- gaseous ZrH3Cl, name: chlorotrihydridozirconium: ωB97M-V//ωB97X-D3(BJ) (remark: not checked against measurements) vertical ionization potential 11.12 eV, adiabatic ionization energy (rearranged cation) 8.29 eV, EA (vertical) 0.86 eV, adiabatic electron affinity 1.20 eV, vertical photodetachment energy of the anion 1.47 eV
- gaseous Ta(NEtMe), name: (ethylmethylamido)tantalum: CCSD(T)//ωB97X-D3(BJ) (remark: not checked against measurements; not a one-electron transition, so may not be a spectrum's first strong band) vertical ionization potential 6.64 eV
- gaseous TiCl3(NEtMe), name: trichloro(ethylmethylamido)titanium: ωB97M-V//ωB97X-D3(BJ) (remark: not checked against measurements) vertical ionization potential 9.32 eV, EA (vertical) 1.72 eV, adiabatic electron affinity 2.32 eV, vertical photodetachment energy of the anion 2.73 eV
- gaseous MoO2EtCl, name: chloro(ethyl)dioxomolybdenum: ωB97M-V//ωB97X-D3(BJ) (remark: not checked against measurements) vertical ionization potential 10.69 eV, adiabatic ionization potential 9.93 eV, EA (vertical) 1.60 eV, adiabatic electron affinity 2.27 eV, vertical photodetachment energy of the anion 2.74 eV
- gaseous ReS3, name: rhenium trisulfide: B2GP-PLYP-D3(BJ)//ωB97X-D3(BJ) (remark: not checked against measurements; spin-contaminated) vertical ionization potential 9.58 eV, adiabatic ionization potential 8.69 eV, EA (vertical) 3.25 eV, adiabatic electron affinity 3.45 eV, vertical photodetachment energy of the anion 3.60 eV
- gaseous TaF4(SMe), name: tetrafluoro(methanethiolato)tantalum: PBE0-D3(BJ)//ωB97X-D3(BJ) (remark: not checked against measurements) vertical ionization potential 10.15 eV, adiabatic ionization potential 9.20 eV, EA (vertical) 0.90 eV, adiabatic electron affinity 1.34 eV, vertical photodetachment energy of the anion 1.92 eV
- gaseous AlH2(vinyl), name: dihydrido(vinyl)aluminium: ωB97M-V//ωB97X-D3(BJ) (remark: not checked against measurements) vertical ionization potential 10.38 eV, adiabatic ionization potential 9.31 eV, adiabatic electron affinity 0.20 eV, vertical photodetachment energy of the anion 0.78 eV
- gaseous AlMe3(C2H4), name: (ethylene)trimethylaluminium: PBE0-D3(BJ)//ωB97X-D3(BJ) (remark: not checked against measurements) vertical ionization potential 9.03 eV, adiabatic ionization potential 8.19 eV, adiabatic electron affinity 0.70 eV, vertical photodetachment energy of the anion 2.02 eV